Computed values

[HSEsol] Hf1 Ni4 Si4 Ta1 (Cmmm, #65): cell volume per atom = 13 Å³/atom
[GGA-PBEsol] As4 Ga2 Sn1 Zn1 (I-42m, #121) (remark: doubtful: the gap is so narrow that the bands may be crossed or inverted): calculated energy band gap = 0.1 eV
[r²SCAN] Fe2Pt (Fd-3m): density of electronic states g(E) within roughly 0.2 eV on either side of the Fermi level = 0.451 states/eV per atom, spin polarization near the Fermi level = -50.92 %, largest atomic spin magnetic moment = 2.912 μ_B
[r²SCAN] Co3 Mg1 Mn6 O16 (P3m1, #156) (remark: not the ground state): isotropic aggregate VP = 7.386 km/s, polycrystalline transverse sound velocity = 3.847 km/s, θD from the mean sound velocity = 593.0 K
[GW (G0W0@r2SCAN)] F5 Ga1 In2 (I4mm, #107), +1% uniaxial strain along [110]: calculated smallest valence-to-conduction band gap at the same k-point = 4.982 eV
[GGA-PBEsol] Ag2 Ca3 Cu1 (Cmmm, #65): compression modulus = 43 GPa
[LDA] magnesium scandium selenide (MgSc2Se4) (I-42m, #121): average electron effective mass = 1.09 m_0
[LDA] Ba2 O6 Rh1 V1 (Fm-3m, #225) (remark: doubtful): average electron effective mass = 0.32 m_0
[B1WC] Au1 Fr2 I6 Mo1 (Fm-3m, #225): calculated energy band gap = 0.9 eV
[GGA-PBEsol] As1 In4 P1 Sb2 (Pmm2, #25), at 3 GPa: lowest Γ-point phonon frequency excluding acoustic modes (imaginary reported as negative) = 24.79 cm-1
[r²SCAN] BaCdF4 (Cmcm): calculated smallest valence-to-conduction band gap at the same k-point = 4.498 eV
[GGA-PBEsol] Fe2 Mn1 Ni1 (I4/mmm, #139), +2% biaxial strain in the (001) plane (remark: doubtful): cell length a = 3.524 Å, unit cell dimension c = 7.012 Å, D_calc = 8.595 g cm⁻³, mean nearest-neighbour distance = 2.485 Å, shortest Fe nearest-neighbour distance = 2.485 Å, longest Fe bond length in the first coordination shell = 2.492 Å
[PET-OMAD-S (machine-learned potential)] C1 Ge13 (I-4m2, #119): single-crystal elastic constant C44 = 51.46 GPa, ν (Hill average) = 0.256, hardness (Vickers, empirical estimate) = 6.395 GPa, isotropic aggregate VP = 4.882 km/s, polycrystalline transverse sound velocity = 2.796 km/s, θD from the mean sound velocity = 335.6 K
[GGA-PBEsol] ordered Sc0.5Al0.5N (P4mm, #99) (remark: without LO-TO splitting): highest Γ-point phonon frequency = 818 cm-1
[r2SCAN+rVV10] Be1 Mn1 O4 Zn2 (I-42m, #121): average electron effective mass = 0.27 m_0
[HSE] Mo4 Ta1 W3 (Pmmm, #47): lowest Γ-point phonon frequency excluding acoustic modes (imaginary reported as negative) = 103.6 cm-1